formula	space group	system	method	remark	result	expt.
V2WO7	P21	-	r2SCAN+U+rVV10	-	volume 10.8 Å³ per atom	-
Cu2ZnGeS4	P-42m	-	HSE06	-	calculated band gap 1.00 eV	Cu2ZnGeS4 (orthorhombic, Pmn21): band gap = 2.04 eV
Mn4Cu3Ga	P4/mmm	-	r2SCAN	-	bulk modulus 107 GPa	-
Ti2W8Fe5	P42/mnm	-	r2SCAN	-	energy of formation 0.05 eV per atom	-
CuTi2SbO6	Cm	-	r2SCAN+rVV10	-	density 4.80 g/cm³; energy above competing phases 200 meV/atom; cohesive energy 5.68 eV/atom	-
Sc2CdGa	Fm-3m	-	r2SCAN	-	bulk modulus 80 GPa	-
Sr2CoTeSe5	Pnma	-	r2SCAN	-	energy of formation -1.09 eV per atom	-
CrV2CN2	P3m1	-	r2SCAN	-	volume 8.4 Å³ per atom	-
CuMgMnPtSe4	P3m1	-	r2SCAN+rVV10	-	net moment 0.00 μB per atom	-
Y3ScSi3	Cc	-	r2SCAN	-	energy of formation -0.83 eV per atom	-
LuFe10Si2	Immm	-	r2SCAN	-	calculated band gap 0.00 eV	-
FeCo2Pd3	Cmmm	double counting: fixed, bands: pbesol, kelvin: 600	PBEsol+DMFT at 600 K with a fixed double counting, paramagnetic	-	paramagnet's gap by DMFT 0.0 eV; paramagnet's largest lasting local moment along one axis by DMFT 2.88 μB; largest instantaneous local moment along one axis by DMFT 3.01 μB	-
MgSiO3	C2/c	-	r2SCAN	-	density 2.89 g/cm³; energy above competing phases 143 meV/atom; cohesive energy 5.91 eV/atom	MgSiO3 (enstatite, Pbca): density = 3.21 g/cm³ (specific gravity)
Mn3Pd (01-15)	R-3m	-	r2SCAN	-	work function 3.83 eV	-
Ag2GaBO4	Cmc21	-	r2SCAN	-	volume 11.2 Å³ per atom	-
Ni3MoO6	R3	-	r2SCAN+U	-	volume 10.2 Å³ per atom	-
Sc3ZrRu2CuCd	C2/m	-	r2SCAN+rVV10	-	density 7.06 g/cm³; cohesive energy 5.13 eV/atom; states at Fermi level 0.58 per eV per atom	-
Sn3SiO5	P21	-	r2SCAN+rVV10	-	density 5.32 g/cm³; energy above competing phases 127 meV/atom; cohesive energy 5.14 eV/atom	-
AgRuTaO5	P21/c	-	r2SCAN	-	density 8.17 g/cm³; cohesive energy 5.70 eV/atom; states at Fermi level 0.029 per eV per atom	-
Ca2Pd2O5	Pm	-	r2SCAN	-	density 5.53 g/cm³; energy above competing phases 50 meV/atom; cohesive energy 4.72 eV/atom	-
LaCuTc2O6	P42/nmc	-	r2SCAN+U	-	bulk modulus 200 GPa	-
Ag3ZrNbS5	P3	-	r2SCAN+rVV10	-	volume 20.1 Å³ per atom	-
MgZnSe2	Pmn21	-	r2SCAN+rVV10	-	density 4.25 g/cm³; energy above competing phases 25 meV/atom; cohesive energy 3.35 eV/atom	-
PdZrO3	P21/m	-	r2SCAN	-	calculated band gap 1.03 eV	-
Li2CuVO4	Pna21	-	r2SCAN+U	-	net moment 0.00 μB per atom	-
Ba3FeWN5	P-1	-	r2SCAN	-	density 6.48 g/cm³; energy above competing phases -30 meV/atom; cohesive energy 5.24 eV/atom	-
Mo3N4	Pmma	-	r2SCAN	-	energy of formation -0.52 eV per atom	-
Ni2Ga2O5	Cmcm	-	r2SCAN+U	-	net moment 0.00 μB per atom	-
Ba2Co2O5	Pnma	-	a study of an altermagnet's splitting in HSE06 (with r2SCAN+U's k-mesh correction)	from a coarse k-mesh	mean altermagnetic splitting in HSE06 0.020 eV	-
LaMo2O6	C2/m	-	r2SCAN+U	-	net moment 0.00 μB per atom	-
SnRu2Se4	Pca21	-	r2SCAN+rVV10	-	net moment 0.00 μB per atom	-
ScTiNi2Be18Si4	I4/mcm	-	r2SCAN	-	energy of formation -0.20 eV per atom	-